Calculated properties

Formula  Symmetry  Case  Theory  Result
Bi2Cu5B4O14  P-1  at 300 K  r²SCAN  κ_L ∥ a (within one 100 nm grain) 1.8 W/m-K; κ_L ∥ b (within one 100 nm grain) 1.8 W/m-K; single-grain lattice thermal conductivity κ_l (c axis, 100 nm grain) 1.9 W/m-K
NaYP₂O₇  P2₁  at 300 K  r²SCAN  κ_L ∥ a (within one 100 nm grain) 1.4 W/m-K; single-grain lattice thermal conductivity κ_l (c axis, 100 nm grain) 1.1 W/m-K
C₄H₄Li₂O₆  Cc  at 300 K  r²SCAN+rVV10  κ_L ∥ a (within one 100 nm grain) 3.1 W/m-K; κ_L ∥ b (within one 100 nm grain) 2.3 W/m-K
Cs2UO2Br4  P21/c  at 300 K  r²SCAN+rVV10  κ_L ∥ a (within one 100 nm grain) 0.24 W/m-K
SrSO₄  P6₄22  at 300 K  r²SCAN  κ_L ∥ a (within one 100 nm grain) 1.7 W/m-K; κ_L ∥ b (within one 100 nm grain) 1.7 W/m-K; single-grain lattice thermal conductivity κ_l (c axis, 100 nm grain) 3.6 W/m-K
CuRhF₆  R3̄  at 600 K  r²SCAN  κ_L ∥ a (within one 100 nm grain) 3.8 W/m-K; κ_L ∥ b (within one 100 nm grain) 3.8 W/m-K; single-grain lattice thermal conductivity κ_l (c axis, 100 nm grain) 5.4 W/m-K
CaB₂S₄  Pbcn  at 300 K  r²SCAN  κ_L ∥ b (within one 100 nm grain) 3.1 W/m-K; single-grain lattice thermal conductivity κ_l (c axis, 100 nm grain) 0.73 W/m-K
CuInO(PO₄)  Pnma  at 600 K  r²SCAN  κ_L ∥ a (within one 100 nm grain) 1.6 W/m-K; κ_L ∥ b (within one 100 nm grain) 2.4 W/m-K; single-grain lattice thermal conductivity κ_l (c axis, 100 nm grain) 1.9 W/m-K
eldfellite (NaFe(SO₄)₂)  -  at 300 K  r²SCAN+U  κ_L ∥ a (within one 100 nm grain) 1.6 W/m-K; κ_L ∥ b (within one 100 nm grain) 3.0 W/m-K; single-grain lattice thermal conductivity κ_l (c axis, 100 nm grain) 1.1 W/m-K
Ba2PbB6O12  R-3c  at 300 K  r²SCAN  κ_L ∥ a (within one 100 nm grain) 1.2 W/m-K; κ_L ∥ b (within one 100 nm grain) 1.2 W/m-K; single-grain lattice thermal conductivity κ_l (c axis, 100 nm grain) 1.0 W/m-K
MgCN₂  P6₃/mmc  at 300 K  r²SCAN  κ_L ∥ a (within one 100 nm grain) 21 W/m-K; κ_L ∥ b (within one 100 nm grain) 21 W/m-K; single-grain lattice thermal conductivity κ_l (c axis, 100 nm grain) 18 W/m-K
CaYMo₂O₈  I4̄  at 300 K  r²SCAN+U  κ_L ∥ a (within one 100 nm grain) 2.8 W/m-K; κ_L ∥ b (within one 100 nm grain) 2.8 W/m-K; single-grain lattice thermal conductivity κ_l (c axis, 100 nm grain) 1.8 W/m-K